When In2Sc4CaS8 in Pm is calculated with r²SCAN+rVV10, the ΔHf is -1.88 eV per atom.

When PbCd2Te4 in I-42m is calculated with r²SCAN+rVV10, the cell volume per atom is 35.3 A^3/atom.

We ran r²SCAN+rVV10 on Pt2NaCs3Te6 in C2/m and found that its shear elastic modulus is 14 GPa and its Young's modulus E is 36 GPa.

We ran the study of a defect (r²SCAN+rVV10, against HSE06's band edges) on interstitial H in Al2GeTe in I-42d and found that its defect formation energy E_f (EF at midgap, most favorable chemical potentials) is 1.30 eV.

We ran r2SCAN on the (010) face of Al6Cu6Hf in Immm (remark: on the Al side of (010), nearest to Al and Cu) and found that its energy barrier for NH3 dissociation from the molecularly adsorbed state (r²SCAN) is 1.05 eV, its ETS for NH3 dissociation in r2SCAN is -0.08 eV and its E_ads(dissociated NH3, adjacent fragments, r2SCAN) is -1.30 eV.

We ran r2SCAN on Pt2Co in R-3m and found that its mean specific surface energy of the Wulff polyhedron is 1.49 J/m^2, its Wulff area fraction of the main facet family is 44 %, its degree of flatness of the equilibrium particle shape is 1.93, its elongation of the Wulff polyhedron is 1, its Wadell sphericity of the Wulff polyhedron is 0.85 and its formation energy at a particle size of 5 nm is 0.088 eV per atom.

We ran r2SCAN on HfIrAs in Pnma and found that its cell volume per atom is 16.3 A^3/atom.

When the (101) face of Fe5Mn7Ge6 in Amm2 is calculated with r2SCAN, the surface energy σ is 1.40 J/m^2.